First-principles data

When Ca(AsF6)(BF4) in Pnma is calculated with r2SCAN, the calculated E_gap is 6.3 eV.
When GaCo in C2/m, #12 is calculated with r2SCAN, the calculated E_gap is 0.0 eV.
When Ga3AuBa in Cmcm, #63 is calculated with r2SCAN, the calculated E_gap is 0.0 eV.
When SnH2F2 in P2_1, #4 is calculated with HSE06, the calculated E_gap is 4.7 eV.
We ran r2SCAN+rVV10 on VFrS2 in C2/c, #15 and found that its calculated E_gap is 0.4 eV.
We ran HSE06 on LiLuSiO4 in Pnma and found that its calculated E_gap is 6.6 eV.
We ran HSE06 on half-Heusler IrHfSb and found that its calculated E_gap is 1.7 eV.
When Li2KSb3S6 in C2/m, #12 is calculated with HSE06, the calculated E_gap is 1.1 eV.
When Mn3VZr2 in P6_3/mmc, #194 is calculated with r2SCAN, the calculated E_gap is 0.0 eV.
When ZrPuNa2Te4 in P2/m, #10 is calculated with HSE06, the calculated E_gap is 0.0 eV.
We ran HSE06 on SnNbI6 in C2/m and found that its calculated E_gap is 0.9 eV.
We ran HSE06 on MnCoP2O7 in P1, #1 and found that its calculated E_gap is 4.6 eV.
We ran r2SCAN on Nb3RhS6 in P6_322, #182 and found that its calculated E_gap is 0.0 eV.
We ran HSE06 on CsHB2P2O9 in P2_1/c, #14 and found that its calculated E_gap is 7.9 eV.
We ran HSE06 on Fe6OF11 in Amm2, #38 and found that its calculated E_gap is 1.0 eV.
When KCaF3 in Pm-3m is calculated with r2SCAN, the calculated E_gap is 7.1 eV. Experimentally, KCaF3 (Pnma) has a band gap of 10.86 eV.
When V3LaO9 in P2_1/m, #11 is calculated with HSE06, the calculated E_gap is 4.2 eV.
When Co2CeBa2O6 in C2/m, #12 is calculated with HSE06, the calculated E_gap is 2.8 eV.
We ran r2SCAN on CuK2CsF6 in P2_1/c, #14 and found that its calculated E_gap is 2.2 eV.
When EuCsO2 in P6_3/mmc, #194 is calculated with HSE06, the calculated E_gap is 3.1 eV.
We ran r2SCAN+U on Mn4LiO8 in P2_12_12_1, #19 and found that its calculated E_gap is 1.2 eV.
When NaRbCsBP2 in C2/m, #12 is calculated with HSE06, the calculated E_gap is 2.4 eV.
We ran HSE06 on C18H13FO2 in P21 and found that its calculated E_gap is 2.8 eV.
We ran r2SCAN+U on FeCoTlF6 in P-1, #2 and found that its calculated E_gap is 1.9 eV.